Computed values

[r²SCAN] tetragonal K2CoI4 [I-42m]: formation enthalpy = -1.09 eV per atom
[r²SCAN] Co5Ga3 [Immm]: formation enthalpy = -0.11 eV per atom